First-principles data

Compound  Space group  Functional  V/N [Å^3/atom]
tetragonal Zr5Mn4Au  No. 123  r2SCAN meta-GGA  19.1
tetragonal Fr3KPo2  No. 115  r2SCAN+rVV10  60.8
orthorhombic Sc3CuC4  No. 71  r2SCAN meta-GGA  11.5
tetragonal Zr3Ru2Au  No. 123  r2SCAN meta-GGA  18.2